First-principles data

According to r2SCAN on r2SCAN+rVV10 geometries, a freestanding (111)-oriented nonpolar Pbcn Hf0.5Zr0.5O2 thin film with a thickness of 5 cation layers (alternating Hf/Zr planes, NH replacing O at a coverage of 2 per 48 Å² per side, indexed to a 4.9 × 5.7 × 5.2 Å cell) (remark: not checked against measurements; the bare film is only metastable; it may have no barrier to the lower form; only metastable) has a ΔE per O → NH substitution vs. the bare slab (NH3 in, H2O out, negative if favorable) of 1.241 eV.
At the HSE06 (relaxed in HSE06) level, one H sitting in an O vacancy of amorphous In-W oxide having In:W = 14:1 (9 sampled electron trap sites, EF at the CBM) (remark: a learned potential made the glass; not checked against measurements; single trapped electrons weren't searched, and may be lower in hybrids) shows a percentage of sites with q = +1 as the lowest-energy charge state of 100 %.
According to PBEsol ΔSCF on r2SCAN+rVV10 geometries, a C atom (in C11H24N3Zr; bonded to 3 H and N; one of 6 alike) of reacted ZrCp(NMe2)3 (turned into C11H24N3Zr (with H from the slab, on Ga and O)) on amorphous InGaZnO4 with 6.9 OH groups/nm² (adsorbed at an areal density of 0.86/nm²) (remark: not checked against measurements; one small patch, and a learned potential made the glass; the surface is metastable, as it has a lower form; other products may be lower) has a shift in C 1s binding energy from that of C bonded to 3 H and N in tris(dimethylamido)cyclopentadienylzirconium vapour of 0.23 eV.
At the HSE06 on r2SCAN geometries level, an extra Al atom in amorphous GeSe (mean over cells' lowest sites) (remark: not checked against measurements; a learned potential made the glass) shows an ε(+3/+1) − Ev of 0.20 eV.
According to r2SCAN+rVV10 on rev-vdW-DF2 geometries, an ordered monolayer of the phosphonic acid C18H39O3P (R-PO(OH)2 → RPO3H* + H*, R = octadecyl, H* on a surface anion) on bare (110) surface of RuO2 (2.55 molecules/nm², 1 per cell) (remark: not checked against measurements; r2SCAN+rVV10's magnetism here may be an artefact) has a substrate work function before coating of 5.61 eV.
At the LAK on r2SCAN geometries level, InGaZnO4 (R3m) with [Sb_Zn] = 4.9×10²⁰ cm⁻³ (4% of all Zn sites) (ordered uncharged dopants of point symmetry m, crystal with separate gallium and zinc layers, r2SCAN-optimized lattice of the undoped material, spin-orbit effects ignored) (remark: not checked against measurements) shows a calculated mean Sb s-like gap-state energy above the VB edge of 1.30 eV, a calculated Sb-s impurity band bottom relative to EV of 1.17 eV, a calculated top of the Sb s level in the gap above the valence band edge of 1.33 eV, an occupancy of the Sb s gap level of 100 % and a Sb-atom weight of the Sb s gap level of 30 %.
According to r2SCAN on r2SCAN+rVV10 geometries, an O atom (in C12H9Co2O6; bonded to C; O-C 1.17 Å; one of 4 alike) of reacted dicobalt hexacarbonyl tert-butylacetylene (split into C12H9Co2O6 (on Pt) and H (on Pt)) on clean Pt(111) surface (adsorbed at an areal density of 0.94/nm²) (remark: other products may be lower) has a ground-state Bader charge of O of -1.12 e, a Q_Bader of O (final state, incl. core-hole charge) of -0.73 e, a change in adsorbate Bader electron population from the ground state to the core-hole state (overestimates electron transfer) of 0.89 and a highest minus lowest initial-state O 1s core-level shift (CLS) among like atoms of 0.15 eV.
According to PBE0-D3(BJ)//ωB97X-D3(BJ), the gas-phase ion-pair formation e⁻ + Cr(CO)4(PMe3) → Cr(CO)3(PMe3)⁻ + CO⁺ + e⁻ (remark: not checked against measurements; a ground state's spin is unsure) has a minimum energy thermochemically required for the reaction at 0 K of 14.85 eV.
At the r2SCAN level, Ar at the bcc Mo Σ9 (114)[1-10] symmetric tilt GB (substitutional at the most compressed Mo site, one solute per 0.84 nm²) (remark: this method missed its lab check; the solute relaxes over 1 Å off that site) shows an E_seg vs. substitutional solute in bulk Mo (E_seg < 0: segregation favored) of -1.43 eV.
According to LAK ΔSCF on r2SCAN geometries, an In atom (with a share of the trapped electrons; neighbours O at 2.19, 2.22, 2.29 and 2.38 Å; nearest metal Zn at 2.82 Å; 2.88 Å from the defect) at interstitial H (charge -1; as a hydroxyl; nearest metals Zn at 2.4 Å, Zn at 2.7 Å, Zn at 2.7 Å, In at 2.8 Å and In at 2.9 Å) in non-crystalline In-Zn oxide of metal composition In:Zn = 1:3 (remark: not checked against measurements; a learned potential made the glass; it may ionize in a larger cell; metals trap two of the electrons, and in HSE06 such forms are almost never as stable as charge +1; includes a lasting rearrangement of the glass; without the cell's charged background, about 0.2 eV higher per unit of positive charge) has an In 3d BE shift vs. mean In BE of the defect-free film of -0.74 eV.
At the HISS level, a vacancy–zirconium defect pair (V(Ga)–Zr(Ga)) in β-gallium oxide in C2/m, #12 (at Ga sites with 4 O neighbors (average 1.84 Å) and 4 O neighbors (average 1.84 Å), spin moment 2 μB in the 0 charge state and 1 μB in the -1 charge state) (remark: it has rearranged away from the named sites; one charge is never the lowest (negative U); the host also self-traps holes; such values missed their lab check) shows a vertical PL energy, valence band hole captured by the defect at q = -1 of 1.14 eV and a vertical optical transition energy for hole ionization at q = 0 of 4.03 eV.
According to r2SCAN, Ti on Hf's site next to interstitial N in monoclinic HfO2 in P21/c (net spin 1 μB at charge -2 and 0 μB at charge -3, in a metastable form at charge -2) (remark: one charge is never the lowest (negative U); the same atoms are lower as another defect; such energies were too low in their lab check) has a vertical PL energy, conduction band electron captured by the defect at q = -2 of 0.93 eV and a vertical photoionisation energy for electron release from charge state -3 of 4.05 eV.